Calculated properties

Y2PdPt in P21/m was studied in r2SCAN meta-GGA, where its mean interband ε2 from 800 to 2500 nm equals 26.

SrPt₂SnSi (strontium platinum tin silicide) in #129 was studied in r2SCAN meta-GGA, where its reflectance (450 nm) equals 56 %, its reflectance (550 nm) equals 60 %, its reflectance (633 nm) equals 63 % and its reflectance (650 nm) equals 63 %.

Sr₈As₃P₂ in #65 was studied in r2SCAN+rVV10, where its theoretical band gap equals 0.0 eV.

MgZn₂P₂ (magnesium zinc phosphide) in #164 was studied in r2SCAN meta-GGA, where its electron density of states mass equals 0.85 m_e, its effective density of conduction states at 300 K equals 2e+19 per cm³, its distance to the next conduction band equals 0.96 eV, its hole mass equals 0.81 m_e, its hole density of states mass equals 1.5 m_e and its effective density of valence states at 300 K equals 4.7e+19 per cm³.